Compound	Symmetry	Functional	Enthalpy of formation [eV atom⁻¹]
RuRh2Pd	R-3m	GGA-PBEsol	0.02
ordered Zr0.4Ti0.6C	Immm	PET-OMAD-S (machine-learned potential)	-0.87